First-principles data

[PBEsol, of the electrons alone, at long wavelengths] monoclinic Na3Pb2Cl7 in Cm: optical index n = 1.904, optical birefringence = 0.171
[Boltzmann equation in r2SCAN, with Sm's mass set to 167.3] SmInO3 in P63cm, temperature: 300, mass of: Sm, mass: 167.3: off-diagonal share of the phonon thermal conductivity at 300 K from r2SCAN Boltzmann transport with one atomic species assigned a different mass = 4 %, relative weight of four-phonon processes in the scattering of heat-conducting phonons at 300 K after changing the mass of one atomic species (r2SCAN Boltzmann transport) = 3 %, phonon mean free path at 50% cumulative lattice thermal conductivity at 300 K (BTE, r2SCAN, one element's mass changed) = 175.1 nm
[PET-MAD, harmonic, on a structure that the potential relaxed and DFT didn't] rhombohedral Nb4BAs3 in R3m: lowest Γ-point optical phonon frequency from a machine-learned potential (negative if imaginary) = 107 cm-1, MLIP highest zone-center phonon frequency without the non-analytical correction = 599 cm-1, lowest cell-doubling zone-boundary phonon frequency (MLIP, imaginary modes shown as negative) = 57 cm-1, largest imaginary phonon frequency from a machine-learning potential (given as negative, 0 if none) = 0 cm-1, upper limit of the phonon spectrum predicted by an ML potential = 622 cm-1, average phonon frequency from a machine-learning interatomic potential = 243 cm-1
[r2SCAN] orthorhombic Na3PO4 (trisodium phosphate) in Pnma: static ε_r = 7.0
[PBE] LaSnBi in Cmcm: magnetic moment per atom = 0.00 Bohr magnetons per atom
[a learned potential, quasi-harmonic to first order, on a structure that the potential relaxed and DFT didn't] cubic Ni3Ga4Al3 in Im-3m: α_c (300 K, MLIP) = 12.3 ppm/K
[PBEsol] hexagonal SnNbS2 in P-6m2: magnetic moment per atom = 0.00 Bohr magnetons per atom
[r2SCAN] TiPN3 in Amm2: maximum thickness-extensional electromechanical coupling k_t² = 3.5 %, highest longitudinal piezoelectric charge constant = 13.0 pC/N, maximum longitudinal piezoelectric stress coefficient = 1.91 C m⁻², maximum e31,f = 2.48 C m⁻², maximum longitudinal piezoelectric voltage coefficient = 54.5 mV m/N, largest ratio of the squared effective piezoelectric coefficient e31,f to the absolute permittivity = 19.8 GPa